Computed values

We ran RPBE on rescaled r2SCAN geometries on H trapped at a vacancy of Nb in tetragonal Nb₄N₃ (No. 139) (most stable of the nonequivalent Nb vacancy sites, H neighboring 5 Nb) (remark: not checked against measurements) and found that its binding energy of interstitial H to the vacancy (positive if they attract, without zero-point energy) is 0.06 eV and its binding energy of interstitial H to the vacancy (positive if they attract, with zero-point energy from r2SCAN) is 0.07 eV.